First-principles data

GGA-PBEsol gives MnFePtNi9 (space group Amm2) a density of 10.44 g/cm³, a mean distance to the nearest neighbour of 2.457 Å, a lattice constant a of 3.524 Å, a lattice constant b of 5.008 Å, a lattice constant c of 15.04 Å and a mean distance from Mn to its 12 nearest neighbours of 2.492 Å.
GGA-PBEsol predicts that ordered Ge0.7Sn0.1Si0.2 (space group Imm2) has a density of 4.855 g/cm³, a mean distance to the nearest neighbour of 2.446 Å, a lattice constant a of 4.039 Å, a lattice constant b of 20.23 Å, a lattice constant c of 5.719 Å and a mean distance from Si to its 4 nearest neighbours of 2.462 Å.
GGA-PBE predicts that Ca4SnPbO8 (space group P2/m) has a density of 5.263 g/cm³, a mean distance to the nearest neighbour of 2.214 Å, a lattice constant a of 5.840 Å, a lattice constant b of 3.358 Å, a lattice constant c of 9.882 Å and a β of the conventional cell of 90.38 °.
r²SCAN predicts that Y3NbO7 (space group Cmcm) has a density of 5.455 g/cm³, a mean distance to the nearest neighbour of 2.086 Å, a lattice constant a of 10.54 Å, a lattice constant b of 7.298 Å, a lattice constant c of 7.464 Å and a mean distance from Y to its 7 nearest neighbours of 2.384 Å.